Simulation summary

With PBEsol, we obtain for SnSiGeO₆ (space group P1, no. 1) a d_max from Sn to its first coordination shell of 1.949 Å.

With LDA, we obtain for ZrNi6Si6 (space group P6/mmm) (+1.5% uniaxial strain along [0001]) an electronic density of states near the Fermi level (within about 0.4 eV) of 0.587 states/eV per atom.